r2SCAN-D4//ωB97X-D3(BJ) gives the protonolysis reaction SiH$_3$F(g) + H$_2$(g) → SiH$_4$(g) + HF(g) (remark: the same calculation in ωB97M-V missed its lab check on activation energies) an activation enthalpy at 298 K (from separated reactants, singlet path) of 229.1 kJ/mol.

r2SCAN gives Ru (ruthenium) in No. 225 (strained along the (110) plane normal, no lateral cell relaxation) (remark: run without spin, though a magnetic state lies lower at the highest stress; past the first instability in r2SCAN) a strain energy (at 6% tensile strain) of 80.1 meV/atom, a strain energy (at 9% tensile strain) of 166.4 meV/atom, a strain energy (at 12% tensile strain) of 273.1 meV/atom, a strain energy (at 15% tensile strain) of 394.0 meV/atom, a strain energy (at 18% tensile strain) of 523.8 meV/atom and a strain energy (at 21% tensile strain) of 658.7 meV/atom.

transition-state theory on rev-vdW-DF2//r2SCAN+rVV10 gives the reaction GeH3CH3(g) → GeH2CH3* + H* (dissociative adsorption) at neighbouring atoms of two dimers in one row (bare Si and bare Si) on Si(001)-(2×1):H surface, apart from the reacting sites (slab model with a 2.36 nm² lateral cell) (remark: r2SCAN+rVV10 missed its lab check on barriers) a log10 of the rate constant of crossing the barrier in s⁻¹ (from the adsorbed state, 1000 °C) of 11.7.

r2SCAN predicts that H_i in amorphous InGaZnO$_4$ with a low mass density of 4.75 g/cm³ (E$_F$ at CBM, ½H$_2$ as reference state, 168-atom structure no. 2) (remark: a learned potential made the glass; the activation energy is too high, to judge by measurements) has a lowest formation energy plus long-range migration barrier (charge +1) of 0.43 eV.

harmonic transition-state theory on r2SCAN+rVV10//rev-vdW-DF2 gives the dissociation of adsorbed AlH$_3$F into adsorbed AlH$_3$ and F on the Al/Ru-terminated RuAl(110) surface (remark: the same calculation in rev-vdW-DF2 missed its lab check on barriers; the slab's lower magnetic state isn't used) a log10 of the forward rate constant in s⁻¹ (200 °C) of 8.3, a log10 of the forward rate constant in s⁻¹ (300 °C) of 9.4, a log10 of the forward rate constant in s⁻¹ (400 °C) of 10.1 and a log10 of the backward rate constant in s⁻¹ (300 °C, per site at unit coverages) of 13.1.

r2SCAN with HSE06 band edges gives a $\mathrm{Se_{O}}$ center in magnesium aluminate spinel a zero phonon line (electron capture at charge +1) of 4.89 eV, a relaxation energy (electron capture at charge +1) of 1.20 eV, a mean phonon energy (electron capture at charge +1) of 74 meV, a lower bound on the Huang Rhys factor (electron capture at charge +1) of 16.2, a classical barrier to nonradiative capture (electron capture at charge +1) of 2.81 eV and an emission width at 300 K (electron capture at charge +1) of 0.75 eV.

RPBE//rev-vdW-DF2 gives the splitting of adsorbed Si$_2$Cl$_6$ into adsorbed SiCl$_2$SiCl$_3$ and one chlorine adatom on Si-terminated Mo$_3$Si(110) with silicon predeposited at an areal density of 8.9 atoms/nm² (slab area 1.35 × 10⁻¹⁴ cm² per cell) (remark: the saddle is mainly another motion than the bond's breaking; it binds differently on the clean surface; the clean surface's value is doubtful) an energy of the transition state less that on the clean surface, both relative to the gas of 0.17 eV.

r2SCAN gives an O atom (bonded to 1 Ga and 2 Zn; 3.41 Å from the defect) at an O vacancy (charge 0; the missing O was bonded to 3 Ga; nearest metals Ga at 1.2 Å, Ga at 1.7 Å, Ga at 3.0 Å, Zn at 3.1 Å and Ga at 3.5 Å) in amorphous multicomponent oxide with In, Ga and Zn cations in a mole ratio of 1:4:1 (remark: not checked against measurements; a learned potential made the glass; with the core hole its sign may differ) an initial-state O 1s binding-energy shift (relative to its element's mean in the defect-free film) of -0.39 eV and an initial-state O 1s binding-energy shift (relative to the same atom without the defect) of -0.02 eV.

RPBE gives GeTe (germanium telluride) in No. 160 (polar rhombohedral phase, tension in the [2$\bar{1}$$\bar{1}$0] direction, other stresses zero) (remark: not checked against measurements; in r2SCAN an instability sets in before the peak) an engineering tensile strain at the peak stress of 20 %.

r2SCAN gives an O atom (bonded to 3 Ga; 3.57 Å from the defect) at interstitial H (charge -1; as a hydroxyl; nearest metals Ga at 2.4 Å, Ga at 2.5 Å, Ga at 2.8 Å, Ga at 3.0 Å and Ga at 3.0 Å) in amorphous-phase Ga$_2$O$_3$ (remark: not checked against measurements; a learned potential made the glass; metals trap two of the electrons; includes a lasting rearrangement of the glass; without the cell's charged background, about 0.2 eV higher per unit of positive charge; with the core hole its sign may differ) an initial-state O 1s binding-energy shift (relative to its element's mean in the defect-free film) of -0.44 eV and an initial-state O 1s binding-energy shift (relative to the same atom without the defect) of -0.44 eV.

LAK on r2SCAN geometries gives an O atom (bonded to 3 Ga at 1.84 to 2.02 Å) in amorphous gallium-zinc oxide (2:1 Ga:Zn) (non-defective cell, melt-quench realization 7) (remark: such values missed their lab check; a learned potential made the glass) a quadrupole coupling C_Q of ¹⁷O of 5.39 MHz.

harmonic transition-state theory on rev-vdW-DF2 predicts that the reaction Si2Cl6* → SiCl2SiCl3* + Cl* on Si-terminated NiSi2(111) precovered with 5.2 CH2CHCH2 per nm² (1.15 nm² cell) (remark: this method missed its lab check on clean surfaces' barriers; the layer has a lower arrangement that the search missed; the surface itself rearranges; the search may have missed a lower arrangement of the layer; the barrier may be too low, as DFT didn't follow the whole path; may be too fast, as any rise to the separated fragments isn't counted) has a log10 of the reaction probability per collision from the gas (300 °C, if the layer doesn't block it) of -17.4.

r2SCAN on HSE06 geometries gives the $\mathrm{Ti_{Al}}$–$\mathrm{Hf_{Al}}$ center in 2H-aluminum nitride (spin-1/2 center with charge +1, near-Cs symmetry) a net spin on all the Al atoms of 0.06 electrons, a net spin on all the Hf atoms of 0.05 electrons, a net spin on all the N atoms of 0.12 electrons and a net spin on all the Ti atoms of 0.78 electrons.

harmonic transition-state theory on r2SCAN+rVV10//rev-vdW-DF2 gives the reaction Ir(MeCp)(chd)* + O* → Ir(cyclo[C(CH2)CHCHCHCH])(chd)* + OH* on Ir(111) (chd: 1,3-cyclohexadiene) (remark: the same calculation in rev-vdW-DF2 missed its lab check on barriers; an adsorbate's ring lies on the surface, and has nearly left its metal) a log10 of the backward rate constant in s⁻¹ (300 °C, per site at unit coverages) of -19.1.

RPBE at r2SCAN's lattice gives the $\mathrm{H_{i}}$–$\mathrm{S_{As}}$ center in cubic gallium arsenide (charge 0, C3v symmetry, local vibrational mode: the 3rd highest of 4, 2-fold degenerate) (remark: may lie within the host's longitudinal optical band) a harmonic wavenumber (64-site cell, one k-point) of 299 cm-1.

r2SCAN with a full core hole gives an O atom (neighbours Ga at 2.01 Å (which has 5 O), In at 2.12 Å (5 O), In at 2.16 Å (5 O), In at 2.32 Å (5 O); 2.4 Å from the defect) at an O vacancy (charge +2; the missing O was bonded to 1 In and 2 Ga; nearest metals Ga at 1.9 Å, Ga at 2.1 Å, In at 2.4 Å, In at 3.4 Å and In at 3.6 Å) in amorphous indium-gallium oxide (1:1 In:Ga) (broadening of 1 eV, energy axis shifted so the ZnO peak matches experiment) (remark: not checked against measurements; a learned potential made the glass) a peak cross-section of the O K-edge absorption (1st of 3 peaks) of 1.37 Mb, a peak cross-section of the O K-edge absorption (2nd of 3 peaks) of 0.86 Mb and a peak cross-section of the O K-edge absorption (3rd of 3 peaks) of 0.43 Mb.